First-principles data

Calculations on K2PtTe2 (Immm) with LAK yield a cell volume per atom of 33.6 Å3/atom. With SG4, we obtain for Na3SeO4H (P-43m) a Voigt–Reuss–Hill shear modulus of 15.35 GPa, a VRH Young's modulus of 40.31 GPa, a stiffness matrix element C11 of 50.12 GPa, a stiffness matrix element C12 of 28.89 GPa and a stiffness matrix element C44 of 19.65 GPa. Calculations on Ag2HgGeS2Te2 (Fmm2) with r2SCAN+SOC yield a ΔEf of -0.19 eV per atom. Calculations on SrPdAg4 (P-6m2) with LDA yield a mean density of states in a window of roughly ±0.2 eV centred on EF of 0.298 states/eV per atom. Calculations on In3AlPAs3 (P3m1) with r2SCAN yield a lattice parameter a of 4.191 angstrom, a length of lattice vector c of 13.85 angstrom, a ρ of 4.942 g/cc and a mean nearest-neighbour (NN) spacing of 2.552 angstrom. Calculations on ordered Si0.1Ge0.9 (I-4m2) with MACE-MPA-0 (machine-learned potential) yield a stiffness matrix element C44 of 54.55 GPa, a polycrystalline Poisson's ratio ν (Hill average) of 0.258, a hardness (Vickers, empirical estimate) of 6.536 GPa, a polycrystalline longitudinal sound velocity of 5.196 km s⁻¹, a S-wave velocity of the polycrystalline material of 2.966 km s⁻¹ and an elastic Debye temperature θD of 345.0 K. Calculations on GeAsSe (Pnna) (+1.5% biaxial strain in the (001) plane) with PET-MAD-S 1.6+D3(BJ) (machine-learned potential) yield a strain energy Es of 3.092 meV atom⁻¹ and an average in-plane normal stress (+ tensile, − compressive) of 1.270 GPa. With RPA@r2SCAN, we obtain for Ta2NbAu6 (R-3m) a ΔEf of -0.08 eV per atom. With SevenNet-l3i5 (machine-learned potential), we obtain for Sc2InGaN4 (Pm) (constrained to the Sc2InAlN4 lattice) a lowest optical phonon frequency at Γ (imaginary shown as negative) of 99.57 cm^-1. With RPA@r2SCAN, we obtain for Hf2RhPt3 (P4mm) a ΔEf of -0.93 eV per atom. Calculations on LiLaS2 (I41/amd) with r2SCAN yield a ΔEf of -2.10 eV per atom. Calculations on YPt3Ga4 (P4/mmm) with HSE06 yield a mean density of states in a window of roughly ±0.2 eV centred on EF of 0.385 states/eV per atom.